Task: estimate the DFT-r2SCAN result for R3c LiNbO₃ with a 180° domain wall on (10-10) (the X wall, at +2% biaxial strain across the polar axis).
Answer: wall width 2ξ of a tanh profile 2.2 Å

Task: estimate the DFT-r2SCAN result for a Ga atom (bonded to 4 O; 1.77 Å from the defect) at an O vacancy (charge +2; the missing O was bonded to 2 In and 1 Ga; nearest metals Ga at 1.8 Å, In at 2.5 Å, In at 2.6 Å, In at 2.9 Å and In at 3.4 Å) in amorphous indium-gallium oxide (2:1 In:Ga) (remark: such values missed their lab check; a learned potential made the glass; includes a lasting rearrangement of the glass).
Answer: quadrupole coupling C_Q of ⁷¹Ga 22.8 MHz and field-gradient asymmetry η 0.70

Task: estimate the optB86b-vdW result for an antiparallel CdBr₂/InSe heterobilayer with AbbA BaC stacking (CdBr₂ on top) (sites lettered from the bottom, anions in capitals, strained to a common lattice) (remark: not checked against measurements).
Answer: valence band maximum relative to the vacuum above -6.075 eV and conduction band minimum relative to the vacuum above -4.565 eV

Task: estimate the LAK on r²SCAN geometries result for a Zn atom (bonded to 4 O at 1.91 to 1.98 Å) in amorphous InGaZnO₄ generated with a cooling rate of 3 K/ps (defect-free, quenched sample 8) (remark: such values missed their lab check; a learned potential made the glass).
Answer: quadrupole coupling C_Q of ⁶⁷Zn 16.8 MHz

Task: estimate the transition-state theory on ωB97M-V//r²SCAN+rVV10 result for the reaction GeH4(g) + H* → GeH3* + H2(g) (exchange with a surface group; the molecule's Ge atom gives one of its own H atoms to the leaving group, and takes the surface's) at a surface Si atom on H-covered Si(001)-2×1, strained by +1.5% in its plane (2.44 nm² cell) (remark: not checked against measurements; a lower path may exist).
Answer: log10 of the rate of crossing the barrier in s⁻¹ (from the gas at 1 Torr, per free site, 400 °C) -10.4, log10 of the rate of crossing the barrier in s⁻¹ (from the gas at 1 Torr, per free site, 600 °C) -6.8, log10 of the rate of crossing the barrier in s⁻¹ (from the gas at 1 Torr, per free site, 800 °C) -4.4, log10 of the rate of crossing the barrier in s⁻¹ (from the gas at 1 Torr, per free site, 1000 °C) -2.8, log10 of the rate constant of crossing the barrier in s⁻¹ (from the adsorbed state, 400 °C) -3.1 and log10 of the rate constant of crossing the barrier in s⁻¹ (from the adsorbed state, 600 °C) 0.8

Q: What does PBE0-D3(BJ) give for the gas-phase reaction [LaMe3]2 → 2 LaMe3 (remark: not checked against measurements)?
A: The dissociation enthalpy at 298 K is 220.9 kJ/mol and the reaction entropy at 298 K and 1 bar is 191 J/(mol K).

Task: estimate the RPBE//PBE0-D3(BJ) result for the gas-phase reaction Al(C2H5)I2 → AlHI2 + C2H4 (remark: the same calculation in ωB97M-V missed its lab check).
Answer: reaction enthalpy at 298 K 107.8 kJ/mol

Task: estimate the r²SCAN with semicore states result for an In atom (bonded to 5 O at 2.02 to 2.40 Å) in a-In–Ga–Zn–O with cation ratio In:Ga:Zn = 2:1:1 (defect-free, quenched sample 7) (remark: such values missed their lab check, which had only other elements; a learned potential made the glass).
Answer: quadrupole coupling C_Q of ¹¹⁵In -365 MHz

Task: estimate the RPBE on r²SCAN geometries result for dissolved Au in TiSi2 [Fddd] (rich limits set by the pure elements or spontaneous vacancies, ignoring other compounds) (remark: the same calculation in r2SCAN missed its lab check).
Answer: equilibrium activation energy of diffusion by Si vacancies, from its most stable site (Ti-rich) 1.97 eV and equilibrium activation energy of diffusion by Si vacancies, from its most stable site (Si-rich) 2.97 eV

Q: What does DD-PBE0 on HSE06 geometries give for B(Si) in alpha-quartz O₂Si [#154] (charge +1, spin 1, about C2 symmetry, nucleus: Si with 4 O at 1.59 to 1.69 Å, 1.69 Å from the atom with the most spin, mean of 2 alike) (remark: a lower, rearranged state exists; HSE06, which gave the structure, may spread the hole too far; the isotropic part lacks core polarization)?
A: The isotropic ²⁹Si hyperfine coupling a is 12.4 MHz and the axial ²⁹Si hyperfine coupling b (A∥ = a + 2b) is -0.41 MHz.

Task: estimate the optB88-vdW//rev-vdW-DF2 result for the reaction CH3C(C)C(CH3)CO* → CH2C(C)C(CH3)CO* + H* on Ru(10-15) (remark: the same calculation in rev-vdW-DF2 missed its lab check).
Answer: activation barrier from the adsorbed reactant 0.21 eV

Q: What does HISS give for near-interface Si dangling bond (back bonds: 2 Si, 1 O) in a HfO₂/SiO₂/Si(001) stack (0.6 Å into the Si from interface 1, the upper (001) face of Si against SiO2, total charge +1, reaction: Si-H + H in a bond of the channel → bare Si + H2) (remark: one path at one site in one model; the reactants have a lower arrangement; the same calculation in HSE06 missed its lab check)?
A: The energy of the initial state relative to the neutral dangling bond alone, H2 in the gas and a hole at the valence edge of Si is -0.74 eV.

Q: What does DFT-r2SCAN give for an O atom (bonded to 3 In and 1 Ga; 3.56 Å from the defect) at interstitial H (charge -1; as H on metal; nearest metals In at 1.8 Å, Ga at 1.8 Å, In at 3.1 Å, Ga at 3.1 Å and In at 3.4 Å) in a-In–Ga–Zn–O with cation ratio In:Ga:Zn = 3:1:1 (remark: not checked against measurements; a learned potential made the glass; usually not the lowest form at this charge; without the cell's charged background, about 0.2 eV higher per unit of positive charge; with the core hole its sign may differ)?
A: The initial-state O 1s binding-energy shift (relative to its element's mean in the defect-free film) is 0.30 eV and the initial-state O 1s binding-energy shift (relative to the same atom without the defect) is -0.48 eV.

Task: estimate the ωB97M-V//ωB97X-D3(BJ) result for the dissociation of gas-phase InF₂Cl⁺ into InF₂⁺ and Cl (remark: not checked against measurements).
Answer: dissociation energy at 0 K 0.88 eV

Task: estimate the transition-state theory on r²SCAN+rVV10 with PBEsol's prefactor result for a single Ir adatom at an A step (with a square microfacet), with Ru in every second site of its edge, of Ir(111) (remark: this method missed its lab check on barriers; the slab's magnetism may be an artefact; the added element's arrangement is assumed; the prefactor is assumed, and may be tenfold off).
Answer: rate per path of descending the step by exchange (25 °C) 2.1e+09 s⁻¹, rate per path of descending the step by exchange (100 °C) 9.1e+09 s⁻¹, rate per path of descending the step by exchange (250 °C) 4.8e+10 s⁻¹ and rate per path of descending the step by exchange (400 °C) 1.2e+11 s⁻¹

Task: estimate the DFT-r2SCAN result for an extra Cu atom in amorphous Y2O3 (Fermi level at mid-gap) (remark: not checked against measurements; a learned potential made the glass).
Answer: most stable charge state 1 e

Task: estimate the rev-vdW-DF2 result for surface decomposition of HCN* to CH* + N* on the Al termination of Al₃Ta(110) (remark: this method missed its lab check).
Answer: activation barrier from the adsorbed reactant 0.61 eV and energy of the transition state relative to the gas-phase reactant -0.72 eV

Q: What does DFT-HSE06 give for the nitrogen-decorated oxygen vacancy close to the a-Al₂O₃/bixbyite-In₂O₃(001) interface (5.2 Å into the amorphous Al2O3 from interface 1) (remark: one site in one model; shallow levels aren't counted; the passivant doesn't stay bonded at the defect; includes a wider rearrangement of the stack)?
A: The stable charge with the Fermi level at the VBM of bixbyite In2O3 is 4 e and the stable charge with the Fermi level at the CBM of bixbyite In2O3 is -1 e.

Q: What does LAK on r²SCAN geometries give for a Ga atom (neighbours O at 1.78, 1.80, 1.91 and 1.93 Å; nearest metal Ga at 2.95 Å; 4.72 Å from the defect) at an O vacancy (charge +1; the missing O was bonded to 1 In and 2 Ga; nearest metals Ga at 1.7 Å, In at 2.1 Å, Ga at 2.6 Å, Ga at 2.6 Å and Ga at 3.4 Å) in a-In–Ga–Zn–O with cation ratio In:Ga:Zn = 2:3:1 (remark: not checked against measurements; a learned potential made the glass; the isotropic part lacks core polarization; this form is never the stable one in HSE06)?
A: The isotropic ⁶⁹Ga hyperfine coupling is 71.8 MHz, the principal ⁶⁹Ga hyperfine value (smallest in size) is 68.3 MHz, the principal ⁶⁹Ga hyperfine value (middle in size) is 68.7 MHz and the principal ⁶⁹Ga hyperfine value (largest in size) is 78.3 MHz.

Q: What does r²SCAN+rVV10 on r²SCAN geometries give for (111) cleavage with Fe replacing Cu atoms at the fracture plane in Cu [#225] (4.52 Fe per nm² or 1 per 4 primitive cells of the plane, neutral cell, cut between atomic planes 2.06 Å apart) (remark: not checked against measurements)?
A: The relaxed work of separation (both faces together) is 3.80 J/m².

Task: estimate the rev-vdW-DF2 result for the band of the antisymmetric Mo-F stretch of F bonded to Mo (2 modes per cell) at the reacting site after the step N-MoF5* + N2H4 → N-MoF4(NHNH2)* + HF (earlier: MoF6 binds at N-H and loses F as HF; one surface proton had also moved) on β-Si3N4(0001) with 6.0 NH2 and 6.0 NH per nm² (1.5 nm² cell) (remark: the product may have lower forms).
Answer: mean length of the stretching bonds 1.972 Å

Q: What does r²SCAN+rVV10//rev-vdW-DF2 give for dissociation of adsorbed C₂H₄ into 2 adsorbed CH₂ on the Si-terminated Mo₅Si₃(110) surface (remark: not checked against measurements)?
A: The reaction energy (each species adsorbed separately) is 0.23 eV.

Task: estimate the CCSD(T)//ωB97X-D3(BJ) result for the gas-phase dissociative electron attachment e⁻ + Rh(CO)2 → Rh(CO)⁻ + CO (remark: not checked against measurements).
Answer: thermochemical threshold energy at 0 K 0.02 eV

Task: estimate the PBE0-D3(BJ)/SMD//B3LYP-D4 result for HF-induced splitting of GeF₃-SiH₃ (SiGe model cluster) at its Ge–Si bond under aqueous conditions (3 further explicit waters, etchant at 1 mol/L, associative path) (remark: this method missed its lab check; ωB97M-V's barriers for Ge and SiGe are far above those from measured etch rates).
Answer: Gibbs energy barrier at 25 °C (largest rise from the reactants or any minimum reached first) 180.3 kJ/mol and log10 of the Eyring rate per bond in s⁻¹ (25 °C, 1 mol/L of etchant) -18.8

Task: estimate the CCSD(T)//PBE0-D3(BJ) result for the gas-phase reaction MoCl(OH)4 → Mo(OH)4 + Cl.
Answer: bond dissociation enthalpy at 298 K 315.1 kJ/mol

Task: estimate the detailed balance with unit sticking on rev-vdW-DF2 result for SiI₄ adsorbed on the Si-terminated (10-11) surface of hexagonal MoSi₂ (remark: this method missed its lab check on binding energies).
Answer: log10 of the desorption rate constant in s⁻¹ (200 °C) 9.8, log10 of the desorption rate constant in s⁻¹ (300 °C) 11.0 and log10 of the desorption rate constant in s⁻¹ (400 °C) 11.8

Q: What does HSE06//r²SCAN+rVV10 give for the reaction O(surface) + F2(g) → 2 F(surface) + 1/2 O2(g) on initially bare monoclinic HfO₂ (-111) surface after exchanging 0.8 O nm⁻² for 2 F apiece (1.31 nm² cell) (remark: not checked against measurements)?
A: The mean reaction energy (from zero up to this coverage) is -5.52 eV.

Task: estimate the r²SCAN+rVV10 result for anatase TiO2 with 2 Sc for Ti and 1 O vacancy in 12 formula units (lowest arrangement found, stress-free, space group P1) (remark: not checked against measurements).
Answer: share of O in the valence band edge 0.96, share of Ti in the conduction band edge 0.91 and share of O in the conduction band edge 0.07

Task: estimate the optB88-vdW//rev-vdW-DF2 result for CH₃NCH(ads) → CH₂NCH(ads) + H(ads) on ε-TaN(10-11) (N termination) (remark: the same calculation in rev-vdW-DF2 missed its lab check).
Answer: activation barrier from the adsorbed reactant 1.29 eV

Q: What does RPBE//r²SCAN+rVV10 give for the etch reaction MgF2(s) + 2 Hacac(g) → Mg(acac)2(g) + 2 HF(g) of solid MgF₂ [P42/mnm] (remark: only r2SCAN+rVV10 has a lab check's verdict)?
A: The overall reaction energy per atom removed is 1.83 eV.

Task: estimate the ωB97M-V/SMD//B3LYP-D4 result for the aqueous cleavage of the Si-Si bond of Si(OSiH3)(SiH3)(OH)-SiH3 (a cluster model of silicon with oxygen) by water (3 further explicit waters, in pure water, associative path) (remark: this method missed its lab check; in ωB97M-V/SMD it lies below a neighboring minimum, so is no barrier from that side).
Answer: Gibbs energy of the first transition state relative to the separated reactants (Si-O forms and 2 H transfers, 25 °C) 81.1 kJ/mol and Gibbs energy of the third transition state relative to the separated reactants (H transfer, 25 °C) 70.2 kJ/mol

Task: estimate the HISS result for Mn on La's site in hexagonal La2O3 [P-3m1] (net spin 3 μB at charge +1 and 4 μB at charge 0, in a metastable form at charge 0) (remark: one charge is never the lowest (negative U)).
Answer: mass-weighted displacement ΔQ between the charge states (+1/0) 2.94 amu^½ Å and largest displacement of an atom between the charge states (+1/0) 0.26 Å